Calculations on a near-interface Si_C defect in SiO₂/4H-SiC(1-100) (distance to interface 2: 5.6 Å, within 4H-SiC, site coordination: 4 Si) with HISS (remark: one site in one model; the same calculation in HSE06 missed its lab check) yield a transition level above valence band of 4H-SiC (+1/0) of 0.50 eV.